Calculated properties

Within r²SCAN+rVV10, a shorted capacitor of polar (Pca21) ZrO2 (111) between Pd(111) electrodes (6 cation planes thick, fcc Pd strained to fit the film, abrupt single-domain model, polarization counted from cubic fluorite, planes counted from the interface that the polarization points away from) (remark: not checked against measurements) is found to have a cation–anion polar displacement along the film normal in cation plane 1 of 0.14 Å, a cation–anion polar displacement along the film normal in cation plane 2 of 0.17 Å, a cation–anion polar displacement along the film normal in cation plane 3 of 0.16 Å, a cation–anion polar displacement along the film normal in cation plane 4 of 0.16 Å, a cation–anion polar displacement along the film normal in cation plane 5 of 0.16 Å and a cation–anion polar displacement along the film normal in cation plane 6 of 0.21 Å.
a shorted metal-ferroelectric-metal structure of Pca2_1 Hf0.5Zr0.5O2(111) with Ru(0001) as top and bottom electrodes (6 cation planes thick, ordered alloy, hcp Ru strained to fit the film, abrupt single-domain model, polarization counted from cubic fluorite, with Hf in place of all the outermost cations at its top interface, polarized toward the top interface, planes counted from the interface that the polarization points away from) was studied in r²SCAN+rVV10 (remark: not checked against measurements), where its cation–anion polar displacement along the film normal in cation plane 1 equals 0.16 Å, its cation–anion polar displacement along the film normal in cation plane 2 equals 0.18 Å, its cation–anion polar displacement along the film normal in cation plane 3 equals 0.18 Å, its cation–anion polar displacement along the film normal in cation plane 4 equals 0.18 Å, its cation–anion polar displacement along the film normal in cation plane 5 equals 0.17 Å and its cation–anion polar displacement along the film normal in cation plane 6 equals 0.22 Å.
a wurtzite Ga0.67Sc0.33N(0001) thin-film capacitor with its top and bottom Pd(111) electrodes shorted together (abrupt-interface single-domain slab with 8 cation planes, minority cations forming ordered zigzag chains, film lattice imposed in plane on fcc Pd, polarization directed toward higher plane numbers) was studied in r²SCAN+rVV10 (remark: not checked against measurements), where its cation–anion polar displacement along the film normal in cation plane 1 equals 0.54 Å, its cation–anion polar displacement along the film normal in cation plane 2 equals 0.58 Å, its cation–anion polar displacement along the film normal in cation plane 3 equals 0.58 Å, its cation–anion polar displacement along the film normal in cation plane 4 equals 0.58 Å, its cation–anion polar displacement along the film normal in cation plane 5 equals 0.58 Å and its cation–anion polar displacement along the film normal in cation plane 6 equals 0.58 Å.
a wurtzite AlN(0001) thin-film capacitor with its top and bottom W(110) electrodes shorted together (8 cation planes thick, bcc W strained to fit the film, abrupt single-domain model, polarized from bottom to top, with one N vacancy in the layer of cation plane 6 from the bottom, one per 42 Å², neutral cell, planes counted from the interface that the polarization points away from) was studied in r²SCAN+rVV10 (remark: not checked against measurements), where its cation–anion polar displacement along the film normal in cation plane 1 equals 0.56 Å, its cation–anion polar displacement along the film normal in cation plane 2 equals 0.56 Å, its cation–anion polar displacement along the film normal in cation plane 3 equals 0.56 Å, its cation–anion polar displacement along the film normal in cation plane 4 equals 0.56 Å, its cation–anion polar displacement along the film normal in cation plane 5 equals 0.56 Å and its cation–anion polar displacement along the film normal in cation plane 7 equals 0.67 Å.
a shorted metal/ZnO/metal structure ((0001)-oriented wurtzite film, Zr(0001) electrodes) (8 cation planes thick, hcp Zr strained to fit the film, single domain, planes counted from the interface that the polarization points away from) was studied in r²SCAN+rVV10 (remark: not checked against measurements; an interface reacted), where its cation–anion polar displacement along the film normal in cation plane 1 equals 3.09 Å, its cation–anion polar displacement along the film normal in cation plane 2 equals 0.61 Å, its cation–anion polar displacement along the film normal in cation plane 3 equals 0.63 Å, its cation–anion polar displacement along the film normal in cation plane 4 equals 0.62 Å, its cation–anion polar displacement along the film normal in cation plane 5 equals 0.62 Å and its cation–anion polar displacement along the film normal in cation plane 6 equals 0.62 Å.